{"formula": "amorphous SiO2 with a monoclinic HfO2(001) overlayer", "case": "Si atom (bonded to 1 H at 1.46 Å and 3 O at 1.60 to 1.62 Å; bonded to the added H; 2.7 Å into the amorphous SiO2 from the interface) at interstitial H (charge -1; 4.1 Å into the amorphous SiO2 from the interface) in a stack", "xc": "HSE06 ΔSCF", "remark": "atoms' shifts narrowly missed their lab check; one small model of the interface; the frozen core made Si's shifts 12% too large in test molecules", "core-level Si 2p binding-energy shift (relative to the mean line inside the amorphous SiO2 without the defect) [eV]": -1.26}
{"formula": "SiO2/4H-SiC(11-20) interface", "case": "Si atom (bonded to 4 C at 1.87 to 1.95 Å; 3.0 Å from the defect's centre; 3.8 Å into the 4H-SiC from the interface) at a Si vacancy (charge -1; spin moment 1 μB; 2.2 Å into the 4H-SiC from the interface) in a stack", "xc": "r2SCAN ΔSCF on HSE06 geometries", "remark": "atoms' shifts narrowly missed their lab check; one small model of the interface; the mean of any spin-split line; includes a wider rearrangement of the stack; atoms move off their sites; the frozen core made Si's shifts 12% too large in test molecules", "core-level Si 2p binding-energy shift (relative to the mean line inside the 4H-SiC without the defect) [eV]": -0.34}
{"formula": "orthorhombic-phase (100) Hf0.5Zr0.5O2 on top of a-SiO2", "case": "Si atom (bonded to 3 O at 1.63 to 1.65 Å and 1 Si at 2.39 Å; 1.4 Å from the defect's centre; 4.1 Å into the amorphous SiO2 from the interface) at an O vacancy (charge 0; 3.0 Å into the amorphous SiO2 from the interface) in a stack", "xc": "r2SCAN ΔSCF on HSE06 geometries", "remark": "atoms' shifts narrowly missed their lab check; one small model of the interface; the alloy is an ordered stand-in; the frozen core made Si's shifts 12% too large in test molecules", "core-level Si 2p binding-energy shift (relative to the same atom without the defect) [eV]": -0.69}
{"formula": "HfO2/SiO2 on Si0.75Ge0.25(001) pseudomorphically strained to Si", "case": "Si atom (bonded to 3 O at 1.59 to 1.90 Å and 1 Si at 2.35 Å; bonded to the added O; at the Si0.75Ge0.25/SiO2 interface at the channel's upper face) at a Si dangling bond (backed by one Ge, one O and one Si) with added O (charge +1; 0.2 Å into the Si0.75Ge0.25 from the Si0.75Ge0.25/SiO2 interface at the channel's upper face) in a stack", "xc": "PBEsol ΔSCF on HSE06 geometries", "remark": "atoms' shifts narrowly missed their lab check; one small model of the interface; the alloy is an ordered stand-in; the defect has rebonded away from its first site; the frozen core made Si's shifts 12% too large in test molecules", "core-level Si 2p binding-energy shift (relative to the same atom without the defect) [eV]": 1.73, "initial-state part of the Si 2p shift (relative to the same atom without the defect) [eV]": 1.59, "final-state (screening) part of the Si 2p shift (relative to the same atom without the defect) [eV]": 0.14}
{"formula": "4H-SiC", "sg": "P63mc, no. 186", "case": "Al_{Si}–O_{C} center, 4H polytype, charge -1, on the Si site with 4 C at 1.88 to 1.89 Å and the C site with 4 Si at 1.88 to 1.90 Å, atom: Si with 1 O at 1.75 Å and 3 C at 1.86 to 1.89 Å, 1.8 Å from the defect", "xc": "r2SCAN ΔSCF", "remark": "such values missed their lab check; the frozen core may make Si's shifts 10 to 20% too large", "core-level Si 2p binding-energy shift (relative to the same site in the perfect crystal) [eV]": 0.42, "core-level Si 2p binding-energy shift (relative to the mean over Si's sites in the perfect crystal) [eV]": 0.41, "initial-state part of the Si 2p shift (relative to the same site in the perfect crystal) [eV]": 0.44, "final-state (screening) part of the Si 2p shift (relative to the same site in the perfect crystal) [eV]": -0.02}
{"formula": "Al2O3 layer on the (001) surface of silicon", "case": "Si atom (bonded to 1 H at 1.54 Å, 1 O at 1.70 Å and 2 Si at 2.31 to 2.35 Å; bonded to the added H; 0.7 Å into the Si from the interface) at interstitial H (charge -1; 0.9 Å into the Si from the interface) in a stack", "xc": "PBEsol ΔSCF on HSE06 geometries", "remark": "atoms' shifts narrowly missed their lab check; one small model of the interface; the frozen core made Si's shifts 12% too large in test molecules", "core-level Si 2p binding-energy shift (relative to the same atom without the defect) [eV]": -1.21, "initial-state part of the Si 2p shift (relative to the same atom without the defect) [eV]": -1.11, "final-state (screening) part of the Si 2p shift (relative to the same atom without the defect) [eV]": -0.10}
{"formula": "Si(001)–SiO2 interface model 3", "case": "Si atom (bonded to 4 Si at 2.39 to 2.56 Å; 1.9 Å from the defect's centre; 3.5 Å into the Si from the interface) at a Si vacancy with added H (charge +1; 3.1 Å into the Si from the interface) in a stack", "xc": "HSE06 ΔSCF", "remark": "atoms' shifts narrowly missed their lab check; one small model of the interface; atoms move off their sites; the frozen core made Si's shifts 12% too large in test molecules", "core-level Si 2p binding-energy shift (relative to the mean line inside the Si without the defect) [eV]": 0.49}
{"formula": "SiO2 on Si3N4", "case": "Si atom (bonded to 3 N at 1.72 to 1.79 Å and 1 Si at 2.29 Å; bonded to the added Si; 6.2 Å into the amorphous Si3N4 from the interface) at interstitial Si (charge -2; 5.8 Å into the amorphous Si3N4 from the interface) in a stack", "xc": "r2SCAN ΔSCF on HSE06 geometries", "remark": "atoms' shifts narrowly missed their lab check; one small model of the interface; includes a wider rearrangement of the stack; a bond of the stack has broken; the frozen core made Si's shifts 12% too large in test molecules", "core-level Si 2p binding-energy shift (relative to the same atom without the defect) [eV]": -1.69}
{"formula": "film of SiO2 on (001) Si0.5Ge0.5 fully strained to Si", "case": "Si atom (bonded to 3 O at 1.63 to 1.65 Å and 1 Si at 2.41 Å; 1.5 Å from the defect's centre; 1.3 Å into the amorphous SiO2 from the interface) at an O vacancy (charge 0; 2.7 Å into the amorphous SiO2 from the interface) in a stack", "xc": "HSE06 ΔSCF", "remark": "atoms' shifts narrowly missed their lab check; one small model of the interface; the alloy is an ordered stand-in; the frozen core made Si's shifts 12% too large in test molecules", "core-level Si 2p binding-energy shift (relative to the same atom without the defect) [eV]": -0.63}
{"formula": "Si", "case": "Bi_{Si}–Te_{Si} center, charge +1, atom: Si with 3 Si at 2.34 to 2.36 Å and 1 Te at 2.56 Å, 2.6 Å from the defect", "xc": "r2SCAN ΔSCF", "remark": "such values missed their lab check; one k-point can split like atoms by about 0.3 eV; the frozen core may make Si's shifts 10 to 20% too large", "core-level Si 2p binding-energy shift (relative to the perfect crystal) [eV]": 0.71, "initial-state part of the Si 2p shift (relative to the perfect crystal) [eV]": 0.86, "final-state (screening) part of the Si 2p shift (relative to the perfect crystal) [eV]": -0.15}
{"formula": "rutile GeO2", "sg": "P42/mnm", "case": "Ga on Ge's site next to Si on Ge's site, charge -1, atom: Si with 6 O at 1.75 to 1.86 Å, part of the defect", "xc": "r2SCAN ΔSCF", "remark": "such values missed their lab check; the frozen core may make Si's shifts 10 to 20% too large", "core-level Si 2p binding-energy shift (relative to Si on Ge's site at charge 0) [eV]": -0.49, "initial-state part of the Si 2p shift (relative to Si on Ge's site at charge 0) [eV]": -0.51, "final-state (screening) part of the Si 2p shift (relative to Si on Ge's site at charge 0) [eV]": 0.02}
{"formula": "pseudomorphic Si0.5Ge0.5 on Si(001)", "case": "Si atom (bonded to 2 Si at 2.35 to 2.48 Å and 1 Ge at 2.40 Å; 2.1 Å from the defect's centre; 6.3 Å into the Si0.5Ge0.5 from the interface) at a Ge vacancy (charge 0; 4.9 Å into the Si0.5Ge0.5 from the interface) in a stack", "xc": "PBEsol ΔSCF on HSE06 geometries", "remark": "atoms' shifts narrowly missed their lab check; one small model of the interface; the frozen core made Si's shifts 12% too large in test molecules", "core-level Si 2p binding-energy shift (relative to the same atom without the defect) [eV]": -0.10, "initial-state part of the Si 2p shift (relative to the same atom without the defect) [eV]": 0.30, "final-state (screening) part of the Si 2p shift (relative to the same atom without the defect) [eV]": -0.40}